{"formula": "low-density a-InGaZnO4 (ρ = 5.53 g/cm³)", "case": "Ga atom (bonded to 4 O at 1.84 to 1.87 Å) (the lower in coupling of 2 such), melt-quench model no. 4, without defects", "xc": "LAK on r²SCAN geometries", "remark": "such values missed their lab check; a learned potential made the glass", "quadrupole coupling C_Q of ⁷¹Ga [MHz]": -11.6}